Simulation summary

When gaseous Rh(hfac)(cod) (name: (1,5-cyclooctadiene)(hexafluoroacetylacetonato)rhodium) is calculated with G0W0@ωB97X-D3(BJ)//ωB97X-D3(BJ) (remark: not checked against measurements), the binding energy of occupied level 13 counted down from the HOMO, degenerate levels counted once is 13.2 eV, the binding energy of occupied level 14 counted down from the HOMO, degenerate levels counted once is 13.8 eV, the binding energy of occupied level 15 counted down from the HOMO, degenerate levels counted once is 14.3 eV, the binding energy of occupied level 16 counted down from the HOMO, degenerate levels counted once is 14.5 eV, the binding energy of occupied level 17 counted down from the HOMO, degenerate levels counted once is 14.7 eV and the binding energy of occupied level 18 counted down from the HOMO, degenerate levels counted once is 14.8 eV.
When Cl on the O site neighboring Sc on the Zr site ($\mathrm{Cl_{O}}$–$\mathrm{Sc_{Zr}}$) in m-zirconium oxide (charge -1, spin 1/2, on the O site with 3 Zr at a mean 2.09 Å, about C1 symmetry, nucleus: Zr with 7 O at 2.05 to 2.30 Å, 3.29 Å from the atom with the most spin) is calculated with r2SCAN on HSE06 geometries (remark: hardly checked against measurements for such a metal; much of the isotropic part may be the PAW potential's error; the isotropic part is numerically unsure by about 3 MHz; the orbital term is left out, and may be large; the isotropic part lacks core polarization; in a test radical the isotropic part was over 25% off the all-electron value), the isotropic hyperfine parameter a for zirconium-91 is 6.03 MHz.